First-principles data

Compound, Space group, System, Theory, Remark, ¹⁷O principal hyperfine coupling constant (smallest in magnitude) [MHz], ¹⁷O principal hyperfine coupling constant (middle by magnitude) [MHz], ¹⁷O principal hyperfine coupling constant (largest in magnitude) [MHz], A_iso^core(¹⁷O) [MHz]
HfO2, Pca21, "Si on Hf's site next to a vacancy of O, charge +1, spin 1/2, on the O site with 4 Hf at a mean 2.18 Å, about C1 symmetry, nucleus: O with 4 Hf at 2.12 to 2.32 Å, 4.11 Å from the atom with the most spin", HSE06, the electron may be partly the host's own, -3.92, -4.11, -12.5, 1.50
cubic O₃Y₂, Ia3̄, "Ge_{Y}–Va_{O} pair, charge -2, spin 1/2, on the Y site with 6 O at a mean 2.28 Å, about C1 symmetry, nucleus: O with 4 Y at 2.27 to 2.36 Å, 3.7 Å from the atom with the most spin", HSE06, -, -5.43, -5.58, -13.5, 1.89
corundum (Al₂O₃), -, "Ge_{Al}–Y_{Al} pair, charge 0, spin 1/2, about C3 symmetry, nucleus: O with 4 Al at 1.86 to 2.00 Å, 4.73 Å from the atom with the most spin, mean of 3 alike", HSE06, this charge is never the stable one, -3.48, -3.48, -5.24, 0.35
ordered Hf₀.₅Zr₀.₅O₂, Pc, "Ta_{Hf}–Va_{O} pair, polar orthorhombic phase, Hf and Zr in alternate (001) planes, charge -2, spin 1/2, on the O site with 1 Hf and 2 Zr at a mean 2.11 Å, about C1 symmetry, nucleus: O with 2 Hf at 2.13 to 2.24 Å and 2 Zr at 2.16 to 2.24 Å, 5.15 Å from the atom with the most spin", HSE06, -, -6.33, -6.50, -10.2, 0.83
MgO, Fm-3m, "B on Mg's site next to Na on Mg's site, charge -1, spin 1/2, about Cs symmetry, nucleus: O with 6 Mg at 2.05 to 2.12 Å, 4.2 Å from the atom with the most spin, mean of 2 alike", HSE06, -, -6.59, -6.62, -7.64, 0.06
c-In₂O₃, -, "Tc_{In} defect, charge +3, spin 1/2, on the In site with 6 O at a mean 2.19 Å, about C2 symmetry, nucleus: O with 4 In at 2.12 to 2.24 Å, 4.2 Å from the atom with the most spin, mean of 2 alike", HSE06, -, -1.75, -1.99, -5.95, 0.95
monoclinic O₂Zr, -, "Al_{Zr}–N_{O} pair, charge +1, spin 1/2, on the O site with 3 Zr at a mean 2.09 Å, about C1 symmetry, nucleus: O with 3 Zr at 2.11 to 2.23 Å and 1 Al at 2.41 Å, 2.7 Å from the atom with the most spin", HSE06, this charge is never the stable one, -2.76, -2.99, -14.3, 2.90
rutile GeO₂, P4₂/mnm, "Ir_{Ge} defect, charge 0, spin 1/2, about D2h symmetry, nucleus: O with 2 Ge at 1.86 to 1.89 Å and 1 Ir at 1.97 Å, 1.97 Å from the atom with the most spin, mean of 4 alike", HSE06, -, 2.52, 3.42, -15.0, 4.12
wurtzite OZn, P6₃mc, "S_{O}–Va_{O} pair, charge +1, spin 1/2, about Cs symmetry, nucleus: O with 4 Zn at 1.93 to 2.00 Å, 1.93 Å from the atom with the most spin, mean of 2 alike", HSE06, this charge is never the stable one, -8.66, -8.75, -21.6, 3.32
β-Ga₂O₃, -, "Sn_{Ga}–Oᵢ pair, charge 0, spin 1/2, on the Ga site with 6 O at a mean 2.00 Å, about C1 symmetry, nucleus: O with 2 Ga at 1.86 to 1.91 Å, 1 Sn at 2.05 Å and 1 O at 2.11 Å, 2.11 Å from the atom with the most spin", HSE06, this charge is never the stable one, -5.01, -5.32, -121, 32.6
alpha-quartz O₂Si, P3₂21, "Al_{Si}–Ga_{Si} pair, charge -1, spin 1/2, about C1 symmetry, nucleus: O with 1 Al at 1.82 Å and 1 Ga at 1.90 Å, with the most spin", HSE06, -, 85.6, 87.8, -316, 113
hexagonal La2O3, P-3m1, "Ge on La's site, charge -2, spin 1/2, about C1 symmetry, nucleus: O with 1 Ge at 1.98 Å and 5 La at 2.61 to 2.97 Å, 1.98 Å from the atom with the most spin", HSE06, this charge is never the stable one, 1.62, 1.86, -19.7, 5.23
sinoite (N₂OSi₂), -, "Co_{Si} defect, charge -1, spin 2, about C1 symmetry, nucleus: O with 1 Si at 1.59 Å and 1 Co at 1.79 Å, 1.79 Å from the atom with the most spin", HSE06, -, -16.1, -18.5, -25.7, 6.23
zircon-type HfO₄Si, -, "Fe_{Hf} defect, charge +1, spin 7/2, about C1 symmetry, nucleus: O with 1 Si at 1.61 Å and 1 Hf at 2.20 Å, 2.43 Å from the atom with the most spin", HSE06, -, -3.22, -6.06, -26.8, 7.45
zircon (O₄SiZr), -, "Va_{O} defect, charge +1, spin 1/2, about Cs symmetry, nucleus: O with 1 Si at 1.61 Å and 2 Zr at 2.23 to 2.24 Å, 1.61 Å from the atom with the most spin", HSE06, this charge is never the stable one, -35.6, -36.8, -76.8, 9.93